Relaxed structures from a DFT study of Cl substituting for Si at the coincidence interface of Si-terminated NiSi2(111) with O-terminated α-quartz SiO2(0001)

They can include metastable forms and reference structures, such as a clean host or a free molecule. Learned potentials proposed many of the starting structures, and made any amorphous part.

A periodic cell (ClNi37O48Si93), relaxed in r2SCAN with the first 33 atoms held:
179
Lattice="9.52 3.2978 0 -7.616 6.5957 0 -0.1953 -0.3357 27.5296" pbc="T T T"
Si -4.753 6.442 22.61
Si -0.022 7.899 22.603
Si -1.244 3.285 22.786
Si 3.394 4.51 22.949
O 3.27 1.289 23.214
O 0.032 6.485 23.381
O -1.68 4.636 23.582
O -0.311 2.35 23.738
O 7.643 2.522 23.679
O -5.038 5.407 23.823
O 2.839 5.8 23.769
O 3.867 3.497 24.172
Si -0.934 5.776 24.534
Si 3.783 1.877 24.675
Si 0.15 2.378 25.323
Si 2.154 5.787 25.291
Si 0.15 8.963 25.319
Si -5.512 5.615 25.396
Si 5.957 5.669 25.535
Ni -1.815 7.686 25.906
Ni 2.075 1.288 26.141
Ni 4.016 4.518 26.146
Ni 0.282 4.607 26.116
Ni 2.062 7.893 26.2
Ni -1.741 1.216 26.251
Ni -3.65 4.499 26.314
Si 5.871 3.309 26.742
Si 0.188 0.184 26.756
Si 2.116 3.443 26.841
Si -1.652 3.479 26.819
Si -3.659 6.703 26.821
Si 3.953 6.721 26.774
Si 0.157 6.785 26.802
Si -1.544 8.137 0.72
Si 4.196 4.826 0.842
Si 0.425 4.891 0.847
Si -1.509 1.591 0.924
Si 2.3 1.598 0.857
Si 2.294 8.192 0.893
Si -3.371 4.91 0.962
Ni 6.104 3.737 1.627
Ni 4.216 7.046 1.634
Ni 0.397 0.501 1.694
Ni -1.468 3.785 1.718
Ni 2.307 3.783 1.726
Ni -3.415 7.101 1.705
Ni 0.378 7.096 1.667
Si 0.416 2.683 2.448
Si 4.208 2.681 2.428
Si -5.321 5.972 2.394
Si -1.497 5.998 2.42
Si 2.289 5.991 2.396
Si 6.124 5.957 2.389
Si 0.393 9.283 2.398
Si 6.098 3.784 3.945
Si 0.39 0.498 4.002
Si -1.486 3.797 4.012
Si 2.313 3.778 4.013
Si -3.404 7.083 3.993
Si 0.408 7.098 3.969
Si 4.205 7.074 3.96
Ni -5.319 5.967 4.731
Ni -1.481 6.001 4.748
Ni 2.304 5.992 4.74
Ni 6.107 5.983 4.723
Ni 0.377 9.301 4.728
Ni 0.408 2.69 4.789
Ni 4.221 2.677 4.767
Si -1.528 1.607 5.524
Si 2.313 1.551 5.524
Si -3.398 4.889 5.487
Si 0.428 4.905 5.546
Si 4.207 4.89 5.482
Si -1.495 8.184 5.546
Si 2.288 8.189 5.485
Si 4.217 2.627 7.091
Si 0.415 2.684 7.109
Si 7.978 2.721 7.062
Si -1.425 6.018 7.083
Si 6.016 6.047 7.137
Si -5.306 5.859 7.152
Si 2.409 6.044 7.158
Ni 4.21 4.769 7.739
Ni -3.28 4.951 7.736
Ni 2.198 8.236 7.732
Ni 2.314 1.531 7.802
Ni -1.53 1.62 7.812
Ni 0.456 4.899 7.847
Ni -1.483 8.177 7.885
Si 0.399 0.473 8.545
Si 2.332 3.739 8.574
Si -1.488 3.812 8.566
Si 6.103 3.797 8.585
Si -3.403 7.064 8.615
Si 0.445 7.108 8.65
Ni 4.22 7.106 8.693
Si 4.181 5.154 10.033
Si -1.531 1.563 10.144
Si -3.458 4.83 10.066
Si 2.499 8.193 10.092
Si 2.354 1.556 10.197
Si 0.408 4.947 10.197
Si -1.437 8.256 10.28
Ni 0.391 0.527 10.758
Ni -1.483 3.764 10.805
Ni 2.332 3.889 10.808
Ni 5.997 3.878 10.834
Ni -3.285 7.063 10.845
Ni 0.493 7.188 10.909
Ni 4.304 7.171 11.212
Si 4.145 2.634 11.57
Si 0.474 2.686 11.577
Si -3.314 2.655 11.736
Si 7.996 2.84 11.694
Si -1.381 6.002 11.65
Si 2.27 6.027 11.662
Ni 4.125 4.946 12.481
Si -1.34 3.046 13.101
Cl -4.818 5.351 13.06
Si 3.758 3.083 13.835
Si 8.071 4.023 13.783
Si -0.954 5.255 13.892
Si 4.053 6.706 13.882
O -0.174 0.017 14.533
O 2.267 3.044 14.521
O 0.523 5.083 14.602
O 2.733 7.346 14.616
O 4.651 2.038 14.728
O 6.835 4.191 14.871
O -1.813 6.205 14.873
O 5.235 6.487 14.981
Si 2.099 8.606 15.434
Si 1.368 3.999 15.481
Si -2.632 7.352 15.663
Si 6.098 5.35 15.754
O 0.709 8.099 16.072
O -3.968 6.628 16.186
O 0.348 3.042 16.32
O -2.294 2.928 16.504
O 2.386 4.795 16.465
O -6.419 5.788 16.597
O 5.06 4.564 16.705
O -1.76 7.872 16.919
Si -0.93 3.172 17.326
Si -5.014 6.136 17.301
Si -0.24 8.182 17.37
Si 3.64 4.596 17.483
O -0.857 4.665 17.93
O 7.449 3.042 18.063
O -4.503 4.804 18.086
O 3.477 3.176 18.212
O 2.385 0.74 18.351
O 0.25 7.048 18.409
O -0.934 2.087 18.514
O 3.665 5.828 18.513
Si -0.317 5.688 19.065
Si 2.974 1.988 19.18
Si 7.9 4.092 19.206
Si 4.28 7.16 19.189
O 3.062 8.001 19.81
O 0.914 5.035 19.896
O -1.595 6.058 19.968
O -0.485 0.169 20.138
O 4.249 1.513 20.052
O 1.737 2.525 20.059
O 6.597 4.468 20.1
O -4.189 3.434 20.339
Si 1.116 3.76 20.884
Si -2.458 7.058 20.885
Si 2.31 8.951 20.863
Si 5.872 5.452 21.17
O -0.37 3.48 21.442
O -3.462 6.073 21.702
O -6.108 6.455 21.734
O 1.304 8.004 21.699
O -1.415 7.949 21.764
O 4.615 4.761 21.929
O 2.129 4 22.107
O -2.613 2.572 22.328

A periodic cell (ClNi37O48Si93), relaxed in r2SCAN with the first 33 atoms held:
179
Lattice="9.52 3.2978 0 -7.616 6.5957 0 -0.1953 -0.3357 27.5296" pbc="T T T"
Si -4.753 6.442 22.61
Si -0.022 7.899 22.603
Si -1.244 3.285 22.786
Si 3.394 4.51 22.949
O 3.27 1.289 23.214
O 0.032 6.485 23.381
O -1.68 4.636 23.582
O -0.311 2.35 23.738
O 7.643 2.522 23.679
O -5.038 5.407 23.823
O 2.839 5.8 23.769
O 3.867 3.497 24.172
Si -0.934 5.776 24.534
Si 3.783 1.877 24.675
Si 0.15 2.378 25.323
Si 2.154 5.787 25.291
Si 0.15 8.963 25.319
Si -5.512 5.615 25.396
Si 5.957 5.669 25.535
Ni -1.815 7.686 25.906
Ni 2.075 1.288 26.141
Ni 4.016 4.518 26.146
Ni 0.282 4.607 26.116
Ni 2.062 7.893 26.2
Ni -1.741 1.216 26.251
Ni -3.65 4.499 26.314
Si 5.871 3.309 26.742
Si 0.188 0.184 26.756
Si 2.116 3.443 26.841
Si -1.652 3.479 26.819
Si -3.659 6.703 26.821
Si 3.953 6.721 26.774
Si 0.157 6.785 26.802
Si -1.54 8.113 0.722
Si 4.2 4.797 0.841
Si 0.424 4.861 0.845
Si -1.508 1.553 0.923
Si 2.304 1.567 0.856
Si 2.292 8.154 0.893
Si -3.369 4.875 0.961
Ni 6.106 3.704 1.63
Ni 4.217 7.011 1.631
Ni 0.403 0.46 1.686
Ni -1.466 3.746 1.71
Ni 2.307 3.749 1.714
Ni -3.412 7.066 1.701
Ni 0.378 7.055 1.677
Si 0.42 2.641 2.434
Si 4.206 2.645 2.421
Si -5.315 5.931 2.391
Si 2.295 5.95 2.398
Si 6.126 5.921 2.39
Si -1.502 5.954 2.422
Si 0.397 9.242 2.393
Si 6.102 3.727 3.948
Si 0.403 0.428 3.993
Si -1.487 3.73 4.003
Si 2.313 3.72 4
Si -3.399 7.024 3.989
Si 0.408 7.029 3.978
Si 4.209 7.014 3.958
Ni -5.3 5.902 4.727
Ni 2.314 5.923 4.744
Ni 6.109 5.927 4.722
Ni 0.389 9.233 4.72
Ni 0.413 2.616 4.765
Ni 4.213 2.622 4.751
Ni -1.492 5.924 4.752
Si -1.524 1.536 5.506
Si 2.317 1.484 5.519
Si -3.402 4.814 5.524
Si 0.429 4.826 5.522
Si 4.218 4.824 5.505
Si -1.498 8.117 5.508
Si 2.306 8.121 5.48
Si 4.211 2.549 7.069
Si 0.414 2.583 7.08
Si -1.452 5.91 7.078
Si 6.033 5.955 7.137
Si 0.38 9.217 7.051
Si -5.297 5.772 7.16
Si 2.42 5.943 7.156
Ni 2.23 8.133 7.726
Ni 2.31 1.442 7.803
Ni -1.524 1.522 7.78
Ni 4.242 4.683 7.772
Ni -3.3 4.845 7.811
Ni 0.45 4.791 7.807
Ni -1.493 8.092 7.807
Si -1.474 3.683 8.549
Si 0.369 0.371 8.552
Si 2.332 3.659 8.552
Si 6.14 3.678 8.606
Si -3.37 6.993 8.613
Si 0.428 7.014 8.566
Ni 4.184 7.001 8.829
Si -1.509 1.417 10.137
Si 2.363 1.479 10.138
Si 0.393 4.791 10.144
Si 4.155 4.989 10.062
Si 2.46 8.022 10.117
Si -3.535 4.682 10.163
Si -1.492 8.086 10.188
Ni 0.475 0.389 10.773
Ni -1.511 3.671 10.778
Ni 2.301 3.714 10.801
Ni 0.475 6.99 10.784
Ni 5.99 3.737 10.857
Ni -3.399 6.91 10.878
Ni 4.276 7.008 11.412
Si 0.429 2.559 11.528
Si 4.14 2.501 11.597
Si -1.409 5.906 11.585
Si 6.217 5.849 11.72
Si -5.322 5.941 11.666
Si 2.21 5.864 11.663
Ni 4.093 4.762 12.475
Cl 7.41 2.534 13.053
Si -1.325 2.998 13.084
Si 4.072 6.717 13.655
Si -0.937 5.245 13.827
Si 3.726 3.095 13.906
Si 8.128 4.178 14.11
O 2.913 7.61 14.43
O 0.544 5.111 14.538
O 2.248 3.04 14.625
O -0.021 0.241 14.703
O -4.2 3.373 14.737
O 4.631 2.058 14.783
O -1.794 6.236 14.77
O 6.966 4.456 15.211
Si 2.252 8.713 15.428
Si 1.305 4.032 15.498
Si -2.55 7.357 15.648
Si 6.049 5.671 15.791
O 0.88 8.143 16.064
O -3.827 6.592 16.245
O 0.192 3.114 16.26
O 2.247 4.847 16.543
O -2.457 3.319 16.621
O 4.915 4.896 16.626
O -6.278 5.774 16.634
O -1.607 7.877 16.845
Si -1.011 3.326 17.347
Si -0.112 8.232 17.337
Si -4.902 6.175 17.356
Si 3.564 4.737 17.493
O 7.498 3.094 18.03
O -0.746 4.771 17.985
O 3.569 3.285 18.191
O -4.436 4.869 18.201
O 2.465 0.845 18.32
O 0.356 7.139 18.429
O -1.027 2.178 18.472
O 3.577 5.937 18.56
Si -0.265 5.819 19.112
Si 3.009 2.111 19.156
Si 7.884 4.157 19.184
Si 4.261 7.232 19.246
O 3.06 8.121 19.818
O -1.602 6.206 19.919
O 1.725 2.669 19.956
O 0.909 5.183 20.028
O -0.492 0.279 20.143
O 4.23 1.634 20.101
O 6.562 4.499 20.068
O -4.241 3.455 20.402
Si 1.108 3.825 20.896
Si -2.483 7.138 20.887
Si 2.282 9.041 20.874
Si 5.859 5.457 21.176
O -0.373 3.49 21.437
O -3.486 6.104 21.655
O 1.271 8.055 21.663
O -6.138 6.507 21.777
O -1.439 7.974 21.808
O 4.615 4.743 21.931
O 2.128 3.973 22.125
O -2.606 2.562 22.321

A periodic cell (ClNi37O48Si93), relaxed in r2SCAN with the first 33 atoms held:
179
Lattice="9.52 3.2978 0 -7.616 6.5957 0 -0.1953 -0.3357 27.5296" pbc="T T T"
Si -4.753 6.442 22.61
Si -0.022 7.899 22.603
Si -1.244 3.285 22.786
Si 3.394 4.51 22.949
O 3.27 1.289 23.214
O 0.032 6.485 23.381
O -1.68 4.636 23.582
O -0.311 2.35 23.738
O 7.643 2.522 23.679
O -5.038 5.407 23.823
O 2.839 5.8 23.769
O 3.867 3.497 24.172
Si -0.934 5.776 24.534
Si 3.783 1.877 24.675
Si 0.15 2.378 25.323
Si 2.154 5.787 25.291
Si 0.15 8.963 25.319
Si -5.512 5.615 25.396
Si 5.957 5.669 25.535
Ni -1.815 7.686 25.906
Ni 2.075 1.288 26.141
Ni 4.016 4.518 26.146
Ni 0.282 4.607 26.116
Ni 2.062 7.893 26.2
Ni -1.741 1.216 26.251
Ni -3.65 4.499 26.314
Si 5.871 3.309 26.742
Si 0.188 0.184 26.756
Si 2.116 3.443 26.841
Si -1.652 3.479 26.819
Si -3.659 6.703 26.821
Si 3.953 6.721 26.774
Si 0.157 6.785 26.802
Si -1.549 8.122 0.724
Si 4.191 4.809 0.842
Si 0.418 4.871 0.847
Si -1.518 1.566 0.925
Si 2.295 1.58 0.857
Si 2.286 8.168 0.895
Si -3.378 4.889 0.962
Ni 6.095 3.716 1.633
Ni 4.208 7.024 1.631
Ni 0.393 0.476 1.693
Ni -1.476 3.76 1.716
Ni 2.301 3.762 1.719
Ni -3.424 7.081 1.706
Ni 0.369 7.068 1.672
Si 0.41 2.658 2.439
Si 4.196 2.659 2.431
Si -5.326 5.944 2.393
Si 6.115 5.934 2.392
Si -1.511 5.971 2.422
Si 2.284 5.965 2.398
Si 0.386 9.256 2.392
Si 0.385 0.456 4.002
Si 2.302 3.745 4.008
Si -1.503 3.758 4.011
Si 6.086 3.75 3.952
Si -3.418 7.049 3.995
Si 4.193 7.038 3.96
Si 0.388 7.055 3.975
Ni -5.321 5.925 4.728
Ni 2.292 5.955 4.74
Ni 6.091 5.95 4.728
Ni 0.369 9.256 4.717
Ni 4.203 2.647 4.768
Ni 0.398 2.651 4.773
Ni -1.51 5.956 4.752
Si 2.298 1.508 5.522
Si -1.539 1.563 5.503
Si -3.417 4.843 5.522
Si 0.409 4.864 5.532
Si 4.194 4.855 5.506
Si -1.513 8.145 5.532
Si 2.281 8.149 5.488
Si 0.398 2.634 7.091
Si 4.189 2.591 7.091
Si -1.472 5.953 7.085
Si 0.353 9.26 7.055
Si -5.319 5.812 7.161
Si 2.393 5.992 7.155
Si 6.005 5.997 7.15
Ni 2.202 8.187 7.734
Ni 2.284 1.48 7.803
Ni -1.541 1.562 7.775
Ni 4.202 4.734 7.766
Ni -3.322 4.888 7.805
Ni 0.432 4.854 7.819
Ni -1.504 8.128 7.844
Si -1.479 3.749 8.545
Si 0.361 0.412 8.575
Si 2.306 3.711 8.569
Si 6.078 3.734 8.601
Si -3.41 7.024 8.628
Si 0.422 7.046 8.617
Ni 4.17 7.042 8.821
Si -1.536 1.49 10.081
Si 2.289 1.489 10.146
Si 4.046 5.038 10.105
Si 2.426 8.03 10.099
Si -3.596 4.698 10.169
Si 0.392 4.846 10.203
Si -1.538 8.128 10.217
Ni 0.386 0.402 10.825
Ni -1.583 3.663 10.76
Ni 2.264 3.69 10.789
Ni 6.041 3.727 10.85
Ni 0.406 7.094 10.822
Ni -3.448 6.95 10.9
Ni 4.199 7.003 11.421
Si 4.119 2.568 11.523
Si 0.409 2.62 11.562
Si -1.488 5.867 11.556
Si 6.192 5.835 11.746
Si -5.376 5.932 11.673
Si 7.977 2.912 11.824
Ni 4.224 4.689 12.432
Cl 0.608 7.599 13.032
Si -1.35 3.045 13.085
Si 4.042 6.642 13.668
Si -0.956 5.235 13.819
Si 8.137 4.116 13.862
Si 3.776 3.18 13.957
O -0.09 0.13 14.602
O 4.649 1.982 14.63
O 0.503 5.06 14.574
O 3.027 7.555 14.591
O 2.307 3.069 14.668
O 5.36 6.544 14.669
O -1.869 6.137 14.794
O 6.898 4.24 14.949
Si 2.227 8.689 15.441
Si 1.3 4.014 15.53
Si -2.602 7.324 15.598
Si 6.066 5.459 15.652
O 0.857 8.095 16.06
O -3.925 6.646 16.2
O 0.237 3.049 16.298
O -2.419 3.039 16.532
O 4.897 4.713 16.489
O 2.228 4.846 16.573
O -6.378 5.866 16.674
O -1.663 7.878 16.782
Si -1.022 3.213 17.326
Si -4.955 6.188 17.341
Si -0.166 8.192 17.302
Si 3.59 4.674 17.447
O -0.874 4.692 17.948
O 7.451 3.047 18.016
O -4.451 4.86 18.133
O 3.561 3.24 18.177
O 2.465 0.809 18.369
O 0.27 7.066 18.371
O -1.016 2.114 18.499
O 3.7 5.882 18.492
Si -0.332 5.739 19.058
Si 3.016 2.085 19.171
Si 7.89 4.081 19.182
Si 4.324 7.189 19.204
O 0.878 5.117 19.94
O -1.627 6.151 19.919
O 3.105 8.005 19.85
O 1.741 2.634 19.987
O -0.455 0.171 20.077
O 4.251 1.624 20.105
O 6.6 4.415 20.115
O -4.144 3.415 20.333
Si 1.105 3.812 20.88
Si -2.476 7.114 20.884
Si 2.315 8.969 20.86
Si 5.887 5.425 21.17
O -0.372 3.487 21.44
O -3.479 6.096 21.669
O 1.287 8.028 21.68
O -6.125 6.479 21.754
O -1.426 7.958 21.791
O 4.615 4.76 21.928
O 2.125 4.006 22.107
O -2.602 2.552 22.33

A periodic cell (ClNi37O48Si93), relaxed in r2SCAN with the first 33 atoms held:
179
Lattice="9.52 3.2978 0 -7.616 6.5957 0 -0.1953 -0.3357 27.5296" pbc="T T T"
Si -4.753 6.442 22.61
Si -0.022 7.899 22.603
Si -1.244 3.285 22.786
Si 3.394 4.51 22.949
O 3.27 1.289 23.214
O 0.032 6.485 23.381
O -1.68 4.636 23.582
O -0.311 2.35 23.738
O 7.643 2.522 23.679
O -5.038 5.407 23.823
O 2.839 5.8 23.769
O 3.867 3.497 24.172
Si -0.934 5.776 24.534
Si 3.783 1.877 24.675
Si 0.15 2.378 25.323
Si 2.154 5.787 25.291
Si 0.15 8.963 25.319
Si -5.512 5.615 25.396
Si 5.957 5.669 25.535
Ni -1.815 7.686 25.906
Ni 2.075 1.288 26.141
Ni 4.016 4.518 26.146
Ni 0.282 4.607 26.116
Ni 2.062 7.893 26.2
Ni -1.741 1.216 26.251
Ni -3.65 4.499 26.314
Si 5.871 3.309 26.742
Si 0.188 0.184 26.756
Si 2.116 3.443 26.841
Si -1.652 3.479 26.819
Si -3.659 6.703 26.821
Si 3.953 6.721 26.774
Si 0.157 6.785 26.802
Si -1.558 8.143 0.721
Si 4.188 4.836 0.842
Si 0.412 4.904 0.844
Si -1.522 1.602 0.922
Si 2.288 1.61 0.856
Si 2.278 8.199 0.893
Si -3.388 4.924 0.961
Ni 6.095 3.745 1.625
Ni 4.201 7.057 1.629
Ni 0.384 0.512 1.683
Ni -1.484 3.8 1.706
Ni 2.292 3.8 1.718
Ni -3.438 7.113 1.712
Ni 0.358 7.105 1.668
Si 0.399 2.696 2.43
Si 4.191 2.698 2.419
Si -5.343 5.98 2.398
Si -1.52 6.01 2.419
Si 2.273 6.007 2.394
Si 6.109 5.969 2.378
Si 0.383 9.293 2.395
Si 6.084 3.799 3.94
Si 0.371 0.518 3.991
Si -1.518 3.819 3.998
Si 2.289 3.812 4.003
Si -3.44 7.106 3.999
Si 0.377 7.117 3.968
Si 4.183 7.098 3.956
Ni 4.194 2.713 4.75
Ni 7.989 2.721 4.724
Ni -5.356 5.984 4.743
Ni -1.524 6.02 4.748
Ni 2.28 6.03 4.734
Ni 6.086 6 4.705
Ni 0.379 2.715 4.761
Si -1.551 1.626 5.502
Si 2.285 1.584 5.501
Si -3.44 4.902 5.494
Si 0.398 4.934 5.512
Si 4.18 4.925 5.484
Si -1.52 8.216 5.51
Si 2.265 8.209 5.539
Si 0.367 2.731 7.072
Si 4.177 2.692 7.066
Si 7.959 2.749 7.056
Si -1.501 6.048 7.072
Si 2.361 6.088 7.148
Si 5.993 6.077 7.123
Si -5.366 5.899 7.173
Ni 4.173 4.842 7.747
Ni 2.269 1.597 7.772
Ni -1.566 1.652 7.784
Ni 0.411 4.947 7.787
Ni -3.37 4.968 7.752
Ni -1.525 8.236 7.809
Ni 2.156 8.257 7.831
Si 0.35 0.541 8.543
Si 2.275 3.815 8.538
Si -1.529 3.861 8.527
Si 6.067 3.827 8.576
Si -3.417 7.11 8.566
Si 0.341 7.125 8.663
Ni 4.171 7.152 8.889
Si -1.516 1.601 10.101
Si 2.321 1.649 10.101
Si 0.352 4.984 10.142
Si 4.194 5.137 10.051
Si -3.52 4.852 10.157
Si 2.459 8.197 10.203
Si -1.53 8.282 10.193
Ni -1.509 3.786 10.734
Ni 0.448 0.558 10.785
Ni 2.304 3.877 10.77
Ni 6.013 3.937 10.828
Ni -3.451 7.11 10.787
Ni 0.448 7.239 10.941
Si 0.436 2.764 11.507
Ni 4.254 7.169 11.495
Si 4.141 2.645 11.553
Si 2.286 5.999 11.551
Si -3.313 2.752 11.725
Si 7.997 2.952 11.655
Si -5.31 6.12 11.658
Ni 4.054 4.82 12.502
Si -1.321 3.143 13.028
Cl -0.6 6.833 13.001
Si 4.065 6.687 13.746
Si 8.11 4.108 13.761
Si 3.737 3.023 13.874
Si -0.954 5.134 14.201
O 2.903 7.574 14.517
O -0.149 0.134 14.563
O 2.262 2.947 14.614
O 4.64 1.888 14.658
O 6.839 4.25 14.805
O 5.292 6.568 14.846
O 0.446 4.933 14.979
O -2.088 5.876 15.069
Si 2.126 8.69 15.415
Si 1.418 3.836 15.678
Si 6.134 5.442 15.673
Si -2.719 7.25 15.683
O 0.725 8.102 15.973
O -4.117 6.728 16.261
O -2.199 2.983 16.396
O 2.456 4.718 16.545
O 0.465 2.857 16.562
O 5.126 4.676 16.676
O -6.514 5.824 16.696
O -1.741 7.793 16.842
Si -0.226 8.141 17.281
Si -0.924 3.117 17.389
Si -5.093 6.139 17.386
Si 3.745 4.55 17.511
O 7.402 2.982 18.021
O -0.825 4.61 17.986
O -4.549 4.764 18.072
O 3.633 3.078 18.159
O 0.289 7.005 18.305
O 2.373 0.695 18.499
O -1.119 2.059 18.57
O 3.721 5.73 18.598
Si -0.33 5.72 19.056
Si 2.983 2.015 19.198
Si 7.861 3.98 19.209
Si 4.343 7.089 19.218
O 1.721 2.684 19.941
O -1.65 6.165 19.868
O 3.152 7.89 19.927
O -0.422 0.065 20.01
O 0.867 5.163 19.994
O 4.191 1.585 20.173
O 6.607 4.279 20.2
O -4.035 3.356 20.275
Si 1.103 3.83 20.888
Si -2.481 7.085 20.894
Si 2.345 8.914 20.863
Si 5.914 5.378 21.179
O -0.374 3.485 21.439
O -3.462 6.062 21.698
O -6.112 6.475 21.731
O 1.3 8.017 21.702
O -1.415 7.939 21.773
O 4.605 4.779 21.925
O 2.13 3.986 22.11
O -2.592 2.53 22.341

A periodic cell (ClNi37O48Si93), relaxed in r2SCAN with the first 33 atoms held:
179
Lattice="9.52 3.2978 0 -7.616 6.5957 0 -0.1953 -0.3357 27.5296" pbc="T T T"
Si -4.753 6.442 22.61
Si -0.022 7.899 22.603
Si -1.244 3.285 22.786
Si 3.394 4.51 22.949
O 3.27 1.289 23.214
O 0.032 6.485 23.381
O -1.68 4.636 23.582
O -0.311 2.35 23.738
O 7.643 2.522 23.679
O -5.038 5.407 23.823
O 2.839 5.8 23.769
O 3.867 3.497 24.172
Si -0.934 5.776 24.534
Si 3.783 1.877 24.675
Si 0.15 2.378 25.323
Si 2.154 5.787 25.291
Si 0.15 8.963 25.319
Si -5.512 5.615 25.396
Si 5.957 5.669 25.535
Ni -1.815 7.686 25.906
Ni 2.075 1.288 26.141
Ni 4.016 4.518 26.146
Ni 0.282 4.607 26.116
Ni 2.062 7.893 26.2
Ni -1.741 1.216 26.251
Ni -3.65 4.499 26.314
Si 5.871 3.309 26.742
Si 0.188 0.184 26.756
Si 2.116 3.443 26.841
Si -1.652 3.479 26.819
Si -3.659 6.703 26.821
Si 3.953 6.721 26.774
Si 0.157 6.785 26.802
Si -1.563 8.117 0.725
Si 4.175 4.8 0.85
Si 0.401 4.867 0.849
Si -1.536 1.563 0.928
Si 2.277 1.573 0.862
Si 2.268 8.162 0.899
Si -3.394 4.881 0.966
Ni 6.078 3.709 1.643
Ni 4.191 7.015 1.645
Ni 0.369 0.469 1.704
Ni -1.495 3.756 1.731
Ni 2.278 3.753 1.732
Ni -3.44 7.072 1.711
Ni 0.346 7.065 1.68
Si 4.176 2.65 2.441
Si -5.347 5.939 2.402
Si 6.096 5.924 2.412
Si -1.531 5.965 2.441
Si 2.259 5.959 2.405
Si 0.364 9.249 2.416
Si 0.385 2.648 2.459
Si 0.346 0.442 4.014
Si -1.538 3.742 4.029
Si 2.264 3.726 4.022
Si 6.057 3.732 3.966
Si -3.45 7.031 4.002
Si 0.354 7.043 3.985
Si 4.16 7.022 3.977
Ni -5.36 5.913 4.74
Ni 2.252 5.939 4.748
Ni 0.357 2.629 4.807
Ni 4.171 2.625 4.778
Ni -1.541 5.944 4.783
Ni 6.057 5.927 4.761
Ni 0.336 9.242 4.756
Si 2.262 1.493 5.543
Si -3.456 4.829 5.532
Si 4.148 4.83 5.518
Si 2.251 8.13 5.514
Si -1.579 1.543 5.552
Si 0.376 4.844 5.552
Si -1.55 8.129 5.562
Si 0.335 2.605 7.125
Si 4.143 2.551 7.102
Si -1.524 5.932 7.116
Si 0.308 9.231 7.095
Si -5.373 5.792 7.17
Si 2.319 5.958 7.164
Si 5.942 5.968 7.186
Ni -1.603 1.531 7.848
Ni 2.237 1.457 7.825
Ni 4.112 4.689 7.778
Ni 0.372 4.817 7.843
Ni -3.381 4.872 7.805
Ni 2.158 8.148 7.773
Ni -1.555 8.105 7.894
Si 0.318 0.398 8.582
Si -1.557 3.722 8.595
Si 2.223 3.653 8.624
Si 6.016 3.707 8.611
Si -3.469 7.004 8.648
Si 0.364 7.007 8.638
Ni 4.147 6.991 8.825
Si 4.083 4.977 10.066
Si 2.4 8.006 10.139
Si -1.574 1.428 10.189
Si 2.216 1.495 10.214
Si -3.602 4.693 10.165
Si 0.278 4.785 10.215
Si -1.574 8.104 10.293
Ni 0.372 0.32 10.815
Ni -1.625 3.641 10.839
Ni 2.174 3.705 10.869
Ni 5.922 3.73 10.867
Ni -3.458 6.911 10.91
Ni 0.396 7.07 10.89
Ni 4.156 7.019 11.422
Si 4.041 2.486 11.648
Si 6.084 5.849 11.644
Si -1.482 5.862 11.602
Si 7.927 2.694 11.73
Si -5.381 5.93 11.691
Si 2.117 5.859 11.669
Si 0.013 2.345 11.943
Ni 3.983 4.756 12.432
Si -1.237 0.854 13.665
Si 3.961 6.562 13.719
Si 3.576 3.13 13.872
Si -0.856 5.759 13.857
Cl -2.308 4.43 14.336
O 2.793 7.5 14.386
O 2.052 3.023 14.471
O 0.521 5.187 14.529
O -0.1 0.099 14.562
O -1.316 7.121 14.595
O 7.037 4.545 14.702
O 5.052 6.417 14.924
O 4.482 2.339 14.959
Si 1.247 4.038 15.448
Si 2.319 8.698 15.382
Si 6.078 5.41 15.705
Si -2.381 7.703 15.67
O 0.144 3.151 16.246
O -3.447 6.612 16.208
O -5.973 5.877 16.299
O 1.094 8.148 16.27
O 2.345 4.732 16.433
O 5.051 4.51 16.577
O -2.498 2.928 16.739
O -1.513 8.209 16.92
Si -4.696 6.283 17.187
Si -1.047 3.292 17.353
Si 3.664 4.702 17.404
Si 0.007 8.319 17.447
O -0.908 4.82 17.871
O 2.574 1.015 18.045
O 7.725 3.188 18.096
O -4.373 5.049 18.193
O 3.722 6.099 18.211
O 3.565 3.453 18.409
O 0.279 7.132 18.505
O -0.876 2.288 18.61
Si 3.055 2.107 19.135
Si -0.305 5.737 19.069
Si 4.278 7.322 19.113
Si 7.975 4.262 19.269
O 3.011 8.139 19.704
O 0.917 4.987 19.835
O 4.281 1.504 20.002
O 1.771 2.487 20.041
O 6.585 4.579 20.049
O -1.553 6.058 20.026
O -0.489 0.337 20.291
O -4.325 3.466 20.327
Si 1.13 3.731 20.854
Si -2.452 7.072 20.888
Si 2.286 9.008 20.857
Si 5.83 5.514 21.145
O -0.345 3.469 21.451
O -3.467 6.088 21.692
O -6.105 6.436 21.749
O 1.283 8.018 21.657
O -1.43 7.968 21.787
O 4.626 4.773 21.941
O 2.148 4.005 22.073
O -2.633 2.636 22.288
